DFT results

We ran HSE06 on r²SCAN geometries on a Ga atom (bonded to 4 O; to 5 O without the defect; 2.08 Å from the defect) at an O vacancy (charge +2; the missing O was bonded to 2 Ga and 1 Zn; nearest metals Ga at 2.0 Å, Ga at 2.1 Å, Zn at 2.5 Å, Ga at 3.6 Å and Zn at 3.7 Å) in non-crystalline Ga-Zn oxide of metal composition Ga:Zn = 5:1 (remark: such values missed their lab check; a learned potential made the glass; the sign means little, as η is near 1) and found that its ⁷¹Ga NMR quadrupolar coupling parameter C_Q is -14.8 MHz.